Computed values

Au3CuU2 (Fmmm, No. 69) by r²SCAN -> density ρ 15.69 g/cm^3, energy relative to the most stable decomposition products -3 meV/atom, cohesive energy (E_coh) 4.55 eV/atom, Fermi-level density of states 0.34 per eV per atom
Zr2Ru3Si (P63/mmc) by GGA-PBEsol -> density ρ 9.10 g/cm^3, energy relative to the most stable decomposition products 88 meV/atom, Fermi-level density of states 0.69 per eV per atom
V5Mg4O9 (P-31m, No. 162) by r²SCAN -> density ρ 4.76 g/cm^3, cohesive energy (E_coh) 5.65 eV/atom
Co7Ge4 (Cmcm) by r²SCAN -> density ρ 8.82 g/cm^3, energy relative to the most stable decomposition products 100 meV/atom, cohesive energy (E_coh) 4.39 eV/atom, Fermi-level density of states 0.60 per eV per atom